With r2SCAN, we obtain for diffusion of the pair of substitutional W and a vacancy on Si sites along the (011) twin boundary in MnP-type NiSi (remark: not checked against measurements) a segregation energy referenced to the identical defect in bulk NiSi (negative values favor segregation) of -0.65 eV.